First-principles data

Calculations on Y7Cu3Te12 (P1) with HSE06 yield a calculated band gap of 1.10 eV. With HSE06, we obtain for As3 Cs6 In1 (P21/m) a calculated band gap of 1.25 eV. With HSE06, we obtain for Cd2 Si1 Te4 (I-42m) a calculated band gap of 2.26 eV. With evGW0, we obtain for δ′-SrSiO3 (P21/c) a calculated band gap of 8.18 eV.